{"formula": "Sc₃Zr₃CuTe₂", "sg": "No. 189", "xc": "r2SCAN", "mean interband ε″ (800–2500 nm)": 24}
{"formula": "Sc₃Zr₂Si₃", "sg": "No. 193", "xc": "r2SCAN", "mean interband ε″ (800–2500 nm)": 21}
{"formula": "Pd₅InSe", "sg": "No. 123", "xc": "r2SCAN", "mean interband ε″ (800–2500 nm)": 39}
{"formula": "Sc₂MgPd₉", "sg": "No. 123", "xc": "r2SCAN", "mean interband ε″ (800–2500 nm)": 20}
{"formula": "TaNb₂Ir", "sg": "No. 131", "xc": "r2SCAN", "mean interband ε″ (800–2500 nm)": 58}
{"formula": "Ti2AlN", "sg": "R3m", "xc": "r2SCAN", "mean interband ε″ (800–2500 nm)": 23}
{"formula": "Ba2GeSi", "sg": "Amm2", "xc": "r2SCAN", "mean interband ε″ (800–2500 nm)": 12}
{"formula": "FeIrZn", "sg": "No. 44", "xc": "r2SCAN", "mean interband ε″ (800–2500 nm)": 33}
{"formula": "La₃RhPt₈", "sg": "No. 166", "xc": "r2SCAN", "mean interband ε″ (800–2500 nm)": 46}
{"formula": "Y₂Zn₂Sn", "sg": "No. 127", "xc": "r2SCAN", "mean interband ε″ (800–2500 nm)": 29}
{"formula": "Zr₈CO₃", "sg": "No. 12", "xc": "r2SCAN", "mean interband ε″ (800–2500 nm)": 26}
{"formula": "Zr₄AlGe", "sg": "No. 124", "xc": "r2SCAN", "mean interband ε″ (800–2500 nm)": 32}
{"formula": "MgGa₂", "sg": "No. 194", "xc": "r2SCAN", "mean interband ε″ (800–2500 nm)": 21}
{"formula": "Hf3N", "sg": "R-3c", "xc": "r2SCAN", "mean interband ε″ (800–2500 nm)": 24}
{"formula": "Y₆RhZn₅", "sg": "No. 65", "xc": "r2SCAN", "mean interband ε″ (800–2500 nm)": 30}
{"formula": "YMoSi", "sg": "Pnma", "xc": "r2SCAN", "mean interband ε″ (800–2500 nm)": 26}